Pd3B (Pnma), r2SCAN structure, axes c < a < b / LAK / areal ballistic conductance for transport normal to the (001) plane: 0.611 ×10¹⁵ S/m² / areal ballistic conductance for transport normal to the (100) plane: 0.461 ×10¹⁵ S/m² / areal ballistic conductance for transport normal to the (010) plane: 0.615 ×10¹⁵ S/m² / areal ballistic conductance for transport normal to the (110) plane: 0.532 ×10¹⁵ S/m² / areal ballistic conductance for transport normal to the (101) plane: 0.559 ×10¹⁵ S/m² / areal ballistic conductance for transport normal to the (011) plane: 0.629 ×10¹⁵ S/m²
gaseous SnH2(CO), name: carbonyldihydridotin / binary-encounter-Bethe (BEB) theory on Hartree-Fock orbitals with an ωB97M-V threshold (remark: not checked against measurements) / 70 eV total electron ionisation (EI) cross-section: 7.79 Å² / 100 eV total electron ionisation (EI) cross-section: 7.29 Å² / 200 eV total electron ionisation (EI) cross-section: 5.52 Å² / 500 eV total electron ionisation (EI) cross-section: 3.16 Å² / 1000 eV total electron ionisation (EI) cross-section: 1.90 Å²
[Co(H2O)6]2+ in water, octahedral, S = 3/2 / ωB97M-V/SMD//B3LYP-D4 with no outer waters / WBI for the Co–O_water bond: 0.16
gas-phase reaction Al(iBu)3 + HF → Al(iBu)2F + isobutane / PBE0-D3(BJ) / reaction enthalpy at 298 K: -188.9 kJ/mol / reaction entropy at 298 K and 1 bar: 40 J/(mol K)
product complex of the gas-phase ligand exchange SiH2Cl2 + Al(N(CH3)2)3 → SiH2ClN(CH3)2 + Al(N(CH3)2)2Cl, calculated as a singlet / PW6B95-D3(BJ)//ωB97X-D3(BJ) (remark: not checked against measurements) / ΔH_298 with respect to the isolated reactants: -185.1 kJ/mol
Ta(CH3O)2 adsorbate on an ε-TaN(10-11) slab with N termination / rev-vdW-DF2 / minimum bond length from adsorbed-species tantalum to surface nitrogen: 1.98 Å / shortest Ta_ads–Ta_surf distance: 2.84 Å / minimum bond length from adsorbed-species oxygen to surface tantalum: 2.11 Å / max. Ta-O bond length (adsorbate): 2.08 Å / max. C-O bond length (adsorbate): 1.44 Å
interstitial H atom beneath the C54-TiSi2(111) surface with Si termination, axes a < b < c, 1.5 H atoms/nm², most stable site up to 2.15 Å deep / rev-vdW-DF2 (remark: the clean surface is partly reconstructed) / largest atomic displacement in the host lattice: 0.54 Å / host strain energy E_strain: 0.41 eV
isolated Cu adatom on Cu(111) with 0.25 ML of Al substituted into the surface layer / PBEsol (remark: not checked against measurements; the added element's arrangement is assumed) / ΔE_hop, easy direction: 0.193 eV